DFT results

tetragonal Na₄SiO₄ (P4̄2₁c) was studied in r2SCAN, where its net magnetic moment μ equals 0.00 μ_B/atom.
Within r2SCAN+rVV10, monoclinic Ca₂P₂Se₆ (P2₁/c) is found to have a net magnetic moment μ of 0.00 μ_B/atom.
orthorhombic BaSr₃CaPt₅ (Cmcm) was studied in r2SCAN+rVV10, where its net magnetic moment μ equals 0.00 μ_B/atom.
Within r2SCAN, RhIr2Pt2 (I4/mmm) is found to have a net magnetic moment μ of 0.18 μ_B/atom.
Within r2SCAN+D4, orthorhombic Hf₂N₂ICl (Pmmn) is found to have a net magnetic moment μ of 0.00 μ_B/atom.
Within r2SCAN, La2O2Te (I4/mmm) is found to have a net magnetic moment μ of 0.00 μ_B/atom.
Within r2SCAN+rVV10, ThZrSn (I4/mmm) is found to have a net magnetic moment μ of 0.00 μ_B/atom.
Within r2SCAN+rVV10, trigonal Cs₂NaBiCl₆ (P3̄m1) is found to have a net magnetic moment μ of 0.00 μ_B/atom.
Within PBE, La2Cu2Ag (I4/mmm) is found to have a net magnetic moment μ of 0.00 μ_B/atom.
Within r2SCAN, DyRu3B2 (P6/mmm) (remark: 4f moments left out) is found to have a net magnetic moment μ of 0.00 μ_B/atom.
Within r2SCAN+D4, tetragonal ThNF (P4/nmm) is found to have a net magnetic moment μ of 0.00 μ_B/atom.
cubic BiRhS (P2₁3) was studied in r2SCAN+rVV10, where its net magnetic moment μ equals 0.00 μ_B/atom.
Ba2MnFeO6 (Fm-3m) was studied in r2SCAN+U, where its net magnetic moment μ equals 0.79 μ_B/atom.
Within r2SCAN, tetragonal Li₂BaPt₂ (I4/mmm) is found to have a net magnetic moment μ of 0.00 μ_B/atom.
KCu5S3 (Pmma) was studied in r2SCAN, where its net magnetic moment μ equals 0.00 μ_B/atom.
orthorhombic Rh₄Hg₂B₃ (Amm2) was studied in r2SCAN+rVV10, where its net magnetic moment μ equals 0.00 μ_B/atom.
hexagonal Sc₂Hf (P6̄m2) was studied in r2SCAN, where its net magnetic moment μ equals 0.00 μ_B/atom.
Within PBEsol, rhombohedral Sr₃MgSnO₆ (R3̄c) is found to have a net magnetic moment μ of 0.00 μ_B/atom.
orthorhombic Rb₃FeO₄ (Fmm2) was studied in r2SCAN+U, where its net magnetic moment μ equals 0.00 μ_B/atom.
Within r2SCAN, Nb4CuSiSb2 (I4/mcm) is found to have a net magnetic moment μ of 0.00 μ_B/atom.
hexagonal TbPtP (P6̄m2) was studied in PBEsol (remark: 4f moments left out), where its net magnetic moment μ equals 0.00 μ_B/atom.
Within r2SCAN, monoclinic Na₈AuSc₇O₁₆ (C2/m) is found to have a net magnetic moment μ of 0.00 μ_B/atom.
Within r2SCAN+rVV10, wolframite InTaO₄ (P2/c) is found to have a net magnetic moment μ of 0.00 μ_B/atom.
orthorhombic CdPbSb₂As₄P₈ (Pnma) was studied in r2SCAN, where its net magnetic moment μ equals 0.00 μ_B/atom.